compound, space group, theory, Eg^dir − Eg (DD-r2SCANH) [eV]
CuZn2GaS4, "I-42m, No. 121", DD-r²SCANH with spin-orbit coupling, 0.00
TlLaSe2, "P6_3/mmc, No. 194", DD-r²SCANH with spin-orbit coupling, 0.61
LiCaN, Pnma, DD-r²SCANH, 0.00
Al2HfO5, P2/m, DD-r²SCANH with spin-orbit coupling, 0.01
LiGeBr3, "R-3, No. 148", DD-r²SCANH with spin-orbit coupling, 0.00
Na2CuAs, "Cmcm, No. 63", DD-r²SCANH with spin-orbit coupling, 0.13
KIO3, R3c, DD-r²SCANH with spin-orbit coupling, 0.00
chalcopyrite CuGaS2, -, DD-r²SCANH with spin-orbit coupling, 0.00
RbBr5, "P6_3/mmc, No. 194", DD-r²SCANH with spin-orbit coupling, 0.00
AgMgF3, R-3, DD-r²SCANH with spin-orbit coupling, 0.00
ZnBeSe2, "Cm, No. 8", DD-r²SCANH with spin-orbit coupling, 0.00
CsCuF4, "I4/mcm, No. 140", DD-r²SCANH with spin-orbit coupling, 0.00
Ba2LaGaO5, Pbcm, DD-r²SCANH with spin-orbit coupling, 0.10
PtGa2Se4, "I4/m, No. 87", DD-r²SCANH with spin-orbit coupling, 0.15
γ0-Li2MgSiO4, -, DD-r²SCANH, 0.00
RbBr3, "Pnma, No. 62", DD-r²SCANH with spin-orbit coupling, 0.05
ZnCN2, "I-42d, No. 122", DD-r²SCANH with spin-orbit coupling, 0.43
RbAu3Se2, "P-3m1, No. 164", DD-r²SCANH with spin-orbit coupling, 0.52
CsAlF4, "I4_1/a, No. 88", DD-r²SCANH with spin-orbit coupling, 0.03
Hg3Te2F2, I213, DD-r²SCANH with spin-orbit coupling, 0.06
MgSbSe2I, "C2/m, No. 12", DD-r²SCANH with spin-orbit coupling, 0.00
NaThMnH6, "F-43m, No. 216", DD-r²SCANH with spin-orbit coupling, 0.07
Tl2CaSe2, R-3m, DD-r²SCANH with spin-orbit coupling, 0.30
chalcopyrite ZnSiP2, "I-42d, No. 122", DD-r²SCANH with spin-orbit coupling, 0.00
HgSc2O4, "Fd-3m, No. 227", DD-r²SCANH with spin-orbit coupling, 0.00
CaLaO(BO3), "P-62m, No. 189", DD-r²SCANH with spin-orbit coupling, 0.00
PbGe2S4, Ama2, DD-r²SCANH with spin-orbit coupling, 0.10
TiWO2(PO4)2, "P1, No. 1", DD-r²SCANH with spin-orbit coupling, 0.08
AgHgGaSe3, "C222_1, No. 20", DD-r²SCANH with spin-orbit coupling, 0.03
HgIn2Se2, "P-6m2, No. 187", DD-r²SCANH with spin-orbit coupling, 0.00
LiSr2(BO3)F2, P-421m, DD-r²SCANH with spin-orbit coupling, 0.00
LuSbO4, "I4_1/a, No. 88", DD-r²SCANH with spin-orbit coupling, 0.00